First-principles data

crystal, symmetry, system, theory, remark, volume [Å³ per atom]
Sc₂CH₂, #164, (0001) in-plane biaxial strain of +1%, WC, -, 11
BiAl₂PTe₄, #10, -, DFT-r2SCAN, -, 27
TiSrSb, #139, -, DFT-HSE06, "doubtful: a missing or small moment may come from starting with too little spin, or none", 28
Li3SH, Pm-3m, -, PET-OMat-S (machine-learned potential), -, 11